We ran DFT-LDA on TiSeS in P-3m1 and found that its near-Fermi-level density of states (DOS, window half-width ≈ 0.4 eV) is 0.291 states/eV per atom. We ran TPSS on CoAuSi2 in Pmn21 (remark: doubtful: the average over energy may be far from the value at the Fermi level itself, and can even change the other way) and found that its near-Fermi-level density of states (DOS, window half-width ≈ 0.4 eV) is 0.355 states/eV per atom.